Calculated properties

formula  symmetry  functional  Debye temperature from elastic wave velocities [K]
monoclinic WVCN  Pm  DFT-PBEsol  761.4
orthorhombic BiCa₂Sb₂  Immm  DFT-r2SCAN  194.6
orthorhombic VZnCaO₄  Imma  PET-OMat-S (machine-learned potential)  440.4
rhombohedral Zn₄CdSeTe₄  R3m  HISS  225.3
orthorhombic V₃TaN₄  Cmm2  DFT-PBEsol  850.3
tetragonal aluminium thiophosphate  I4̄  DFT-PBEsol  310.5
orthorhombic zinc metasilicate  Amm2  DFT-PBEsol  493.8
cubic AlNiMoTi  F4̄3m  DFT-PBEsol  414.1
orthorhombic MgCaH₂N₂  Pnnm  PET-OMat-S (machine-learned potential)  663.7
monoclinic Ca₄TeSBr₂  P2/m  PET-OMat-S (machine-learned potential)  246.3
WRh3Al4  Pmmm  DFT-PBEsol  472.8
rhombohedral Zn₃HgMgTe₅  R3m  DFT-PBEsol  188.4